Calculated properties

formula; symmetry; case; method; remark; result
monoclinic AgScSrTe₃; P2₁/m, monoclinic; -; WC; -; computed band-gap energy 0.30 eV
hexagonal InTi₄C₂O; P-6m2, hexagonal; -; MACE-MPA-0 (machine-learned potential); -; "polycrystalline shear modulus in the Voigt-Reuss-Hill approximation 78.67 GPa; Hill Young's modulus E_H 202.5 GPa; c11 292.6 GPa; c12 98.66 GPa; c13 83.06 GPa; c33 313.4 GPa"
V4CrCo3; P4/mmm; -; PET-OMat-S (machine-learned potential); -; formation energy -0.10 eV/atom
TiFe2Zn; P4/mmm; -; RPA@PBEsol; doubtful: it includes the strain energy of another functional's geometry; formation energy -0.13 eV/atom
orthorhombic HgCdCu₄Cl₈; Amm2, orthorhombic; -; LDA; -; harmonic average of the effective mass of holes over crystal directions 0.847 mₑ
Ca5S4Se; C2/m; -; HSE06; -; cell volume per atom 23.8 Å3/atom
BaSr3O4; Pm-3m; -; PBEsol+SOC; -; computed direct band gap 2.246 eV
monoclinic ZnHg₃Cd₂S₆; Cm, monoclinic; at p = 4 GPa; HSE06; -; computed direct band gap 1.385 eV
rhombohedral Ni₂CoY; R3m, rhombohedral; -; PBE; -; formation energy -0.31 eV/atom
rhombohedral V₂TaZrO₆; R3, rhombohedral; -; BEEF-vdW; -; "DOS within ~0.2 eV of E_F 0.327 states/eV per atom; near-E_F spin polarization -59.98 %; maximum spin magnetic moment on a single atom 2.289 μ_B"
trigonal Cu₂Mg₂Ba₃As₄; P-3m1, trigonal; in the unit cell of Ba₃Mg₂Cu₂Sb₄; r2SCAN; -; "average nearest-neighbor distance 2.963 Å; average distance from the As site to the atoms in its nearest-neighbour shell 2.766 Å"
Sc5CoGa4; P4/mmm; -3% biaxial strain in the (001) plane; SevenNet-0 (machine-learned potential); -; "E_strain 2.393 meV per atom; mean in-plane normal stress in the tension-positive convention -0.684 GPa"